zinc-blende AlAs (F-43m), O on As's site next to interstitial H, charge +2, atom: As with 4 Al at 2.40 to 2.53 Å, 2.9 Å from the defect / r2SCAN ΔSCF (remark: such values missed their lab check; one k-point can split like atoms by about 0.3 eV) / As 3d core-level binding energy shift from the defect-free crystal 0.86 eV / As 3d initial-state CLS vs. defect-free bulk 0.91 eV / screening contribution to the As 3d binding-energy shift with respect to the pristine crystal -0.05 eV
GaAs, oxygen-zinc pair (OAs–ZnGa), charge 0, atom: As with 1 Zn at 2.38 Å and 3 Ga at 2.43 to 2.45 Å, 2.4 Å from the defect / HSE06 ΔSCF on r2SCAN geometries (remark: such values missed their lab check; one k-point can split like atoms by about 0.3 eV) / As 3d core-level binding energy shift from the defect-free crystal -0.23 eV
overlayer of Al2O3 on (001)-oriented GaAs terminated by arsenic atoms, As atom (bonded to 1 As at 2.48 Å, 2 Ga at 2.49 to 2.52 Å and 1 Al at 2.77 Å; 0.0 Å from the defect's centre; 1.0 Å into the GaAs from the interface) at an As dangling bond (backed by two Ga and one Al) (charge +1; 1.0 Å into the GaAs from the interface) in a stack / r2SCAN ΔSCF on HSE06 geometries (remark: atoms' shifts narrowly missed their lab check; one small model of the interface) / As 3d binding energy shift with respect to the same atom without the defect 0.41 eV
cubic BAs, arsenic-carbon pair (AsB–CAs), charge -1, atom: As with 1 C at 2.16 Å and 3 As at 2.45 to 2.47 Å, part of the defect / r2SCAN ΔSCF (remark: such values missed their lab check; one k-point can split like atoms by about 0.3 eV; less sure, as charge may have moved towards the hole) / As 3d core-level binding energy shift from the defect-free crystal -0.70 eV / screening contribution to the As 3d binding-energy shift with respect to the pristine crystal -0.46 eV
cubic diamond (C), arsenic-beryllium pair (AsC–BeC), charge +1, atom: As with 6 C at 1.84 to 2.30 Å and 1 Be at 1.97 Å, part of the defect / r2SCAN ΔSCF (remark: such values missed their lab check; one k-point can split like atoms by about 0.3 eV) / As 3d core-level binding energy shift relative to substitutional As on the C site in charge state +1 -0.20 eV / initial-state component of the As 3d XPS chemical shift, referenced to arsenic substituting for carbon in the +1 charge state 0.20 eV / As 3d XPS shift due to final-state effects (referenced to arsenic substituting for carbon in the +1 charge state) -0.40 eV